DFT results

Task: estimate the PBE result for rhombohedral ordered In0.75Al0.25P0.5As0.5 (R3m).
Answer: theoretical minimum direct energy gap 0.322 eV

Q: What does HSE06@PBE give for AlB2N3 (Cmcm) (at 2 GPa)?
A: The theoretical minimum direct energy gap is 4.221 eV.